1. Sc2PdAu [P4/mmm]: r2SCAN (remark: doubtful) density of states within about 0.2 eV of the Fermi level 0.614 states/eV per atom